Computed values

4-layer stack of H-MoTe2 in AbA CaC AcA CbC stacking, stacking notation starts at the bottom, capitals mark anions / r2SCAN+rVV10 / in-plane lattice parameter a constrained to the monolayer value: 3.536 Å